crystal	symmetry	functional	remark	alloy formation enthalpy from the C2/m parent compounds Sr₃N₂ and Sr₃P₂ [meV atom⁻¹]
Sr₃PN	Cm, monoclinic	PBE0	doubtful: the cell and its end members may not have kept one structure	96.73